Calculated properties

Hf₃ScTi₂ (space group Amm2); HSE03; polycrystalline longitudinal elastic wave velocity vl: 4.559 km/s; polycrystalline shear wave velocity: 2.655 km/s; θD^el: 317.4 K
Ge₄IrPt₃Ti₄ (space group P4̄3m); r²SCAN; polycrystalline longitudinal elastic wave velocity vl: 4.929 km/s; polycrystalline shear wave velocity: 2.333 km/s; θD^el: 300.9 K
Sr4Cd3AgIn4 (space group Pm); GGA-PBEsol; polycrystalline longitudinal elastic wave velocity vl: 3.448 km/s; polycrystalline shear wave velocity: 1.976 km/s; θD^el: 215.9 K
IrLiPSc (space group F4̄3m); MACE-MPA-0 (machine-learned potential); polycrystalline longitudinal elastic wave velocity vl: 4.756 km/s; polycrystalline shear wave velocity: 1.645 km/s; θD^el: 229.3 K
CuHfMoTi (space group F4̄3m); PET-OMat-S (machine-learned potential); polycrystalline longitudinal elastic wave velocity vl: 4.732 km/s; polycrystalline shear wave velocity: 2.405 km/s; θD^el: 315.8 K
Sr4SbPBr2 (space group I-4m2); GGA-PBEsol; polycrystalline longitudinal elastic wave velocity vl: 3.609 km/s; polycrystalline shear wave velocity: 2.110 km/s; θD^el: 217.6 K
C₄SiTiV₂ (space group Pmm2); GGA-PBEsol; polycrystalline longitudinal elastic wave velocity vl: 8.548 km/s; polycrystalline shear wave velocity: 4.225 km/s; θD^el: 628.6 K
Hf₃Ir₂TaTi₆ (space group R3m); GGA-PBEsol; polycrystalline longitudinal elastic wave velocity vl: 4.678 km/s; polycrystalline shear wave velocity: 2.381 km/s; θD^el: 308.1 K
Al4P3N (space group P-43m); PET-MAD-S 1.6 (machine-learned potential); polycrystalline longitudinal elastic wave velocity vl: 8.548 km/s; polycrystalline shear wave velocity: 4.936 km/s; θD^el: 628.9 K
CdCu₂SSe₂SiTe (space group Cm); GGA-PBEsol; polycrystalline longitudinal elastic wave velocity vl: 4.353 km/s; polycrystalline shear wave velocity: 2.175 km/s; θD^el: 258.2 K
ordered In₀.₃₇₅Ga₀.₆₂₅Sb (space group I4̄m2); PET-OMat-S (machine-learned potential); polycrystalline longitudinal elastic wave velocity vl: 3.611 km/s; polycrystalline shear wave velocity: 2.045 km/s; θD^el: 212.3 K
AuTaZn₂ (space group Fm3̄m); MACE-MPA-0 (machine-learned potential); polycrystalline longitudinal elastic wave velocity vl: 3.691 km/s; polycrystalline shear wave velocity: 1.690 km/s; θD^el: 225.8 K
GeIr₂SnTe₈ (space group P1̄); GGA-PBEsol; polycrystalline longitudinal elastic wave velocity vl: 3.186 km/s; polycrystalline shear wave velocity: 1.672 km/s; θD^el: 187.5 K
LiScAuAl (space group F-43m); PET-MAD-S 1.6 (machine-learned potential); polycrystalline longitudinal elastic wave velocity vl: 4.723 km/s; polycrystalline shear wave velocity: 2.633 km/s; θD^el: 341.8 K
Fe₅Ru (space group Cmmm); GGA-PBEsol; polycrystalline longitudinal elastic wave velocity vl: 6.208 km/s; polycrystalline shear wave velocity: 3.297 km/s; θD^el: 486.0 K
CoNi₂Pd (space group R3̄m); GGA-PBEsol; polycrystalline longitudinal elastic wave velocity vl: 5.894 km/s; polycrystalline shear wave velocity: 3.113 km/s; θD^el: 457.2 K